Simulation summary

According to DFT-PBEsol, Ba2VO4 (I4/mmm) (+2% biaxial strain in the (100) plane) has a frequency of the lowest Γ-point optical mode (negative values denote imaginary frequencies) of 95.40 cm⁻¹.
According to PET-OMAD-S (machine-learned potential), Sr3VPO8 (R3m) has a frequency of the lowest Γ-point optical mode (negative values denote imaginary frequencies) of -50.68 cm⁻¹.
At the MACE-MPA-0 (machine-learned potential) level, Pb3GeO6 (R-3) shows a frequency of the lowest Γ-point optical mode (negative values denote imaginary frequencies) of 64.81 cm⁻¹.
According to PET-OMat-S (machine-learned potential), Si7C (Amm2) has a frequency of the lowest Γ-point optical mode (negative values denote imaginary frequencies) of 85.63 cm⁻¹.
According to DFT-HSE06, Mo4Si2CN (P-3m1) has a frequency of the lowest Γ-point optical mode (negative values denote imaginary frequencies) of 35.70 cm⁻¹.
According to DFT-HSE06, ScAgGa (P-6m2) has a frequency of the lowest Γ-point optical mode (negative values denote imaginary frequencies) of 94.51 cm⁻¹.
According to DFT-HSE06, CsCo2P2 (I4/mmm) has a frequency of the lowest Γ-point optical mode (negative values denote imaginary frequencies) of 72.52 cm⁻¹.
According to BLYP+U, AlVO4 (F-43m) (+2% biaxial strain in the (001) plane) has a frequency of the lowest Γ-point optical mode (negative values denote imaginary frequencies) of 58.77 cm⁻¹.
At the DFT-r2SCAN level, WMoIrNi (Pmmm) shows a frequency of the lowest Γ-point optical mode (negative values denote imaginary frequencies) of 129.3 cm⁻¹.
At the DFT-PBEsol level, TiCu4Al3 (I4/mmm) shows a frequency of the lowest Γ-point optical mode (negative values denote imaginary frequencies) of 116.2 cm⁻¹.
At the DFT-r2SCAN level, Al2PSb (Cm) shows a frequency of the lowest Γ-point optical mode (negative values denote imaginary frequencies) of 61.09 cm⁻¹.
At the HISS level, rutile (TiO2) shows a frequency of the lowest Γ-point optical mode (negative values denote imaginary frequencies) of 108.5 cm⁻¹.
According to MACE-MPA-0 (machine-learned potential), Cd4SSe2Te (R3m) ((10-10) biaxial strain, ε_∥ = +2%, ε_⊥ = 0) has a frequency of the lowest Γ-point optical mode (negative values denote imaginary frequencies) of 27.64 cm⁻¹.
According to DFT-r2SCAN, wurtz-stannite Ag2CdSiS4 (-1.2% (010) biaxial strain) has a frequency of the lowest Γ-point optical mode (negative values denote imaginary frequencies) of 29.93 cm⁻¹, an average electronic part of the relative permittivity of 5.785 and a direction-averaged n(0) of 2.405.
According to DFT-HSE06, Co2As2O7 (C2/m) (at 15 GPa) (remark: doubtful: the run may have ended in a false, metastable or unconverged electronic or spin state) has a frequency of the lowest Γ-point optical mode (negative values denote imaginary frequencies) of -513.1 cm⁻¹.
At the DFT-PBEsol level, SrRu2O6 (P-31m) (-1.6% (10-10) biaxial strain) shows a frequency of the lowest Γ-point optical mode (negative values denote imaginary frequencies) of 99.91 cm⁻¹.